α-Al2O3 (R-3c), C on Al's site next to Zn on Al's site, in its lowest form at each charge by r²SCAN (remark: the supercell may bias an open shell's anisotropy; not checked against measurements) => lowest principal value of the elastic dipole (positive if it expands the crystal) (charge -1, Fermi level at the valence band top) 5.5 eV, middle principal value of the elastic dipole (positive if it expands the crystal) (charge -1, Fermi level at the valence band top) 7.7 eV, highest principal value of the elastic dipole (positive if it expands the crystal) (charge -1, Fermi level at the valence band top) 9.9 eV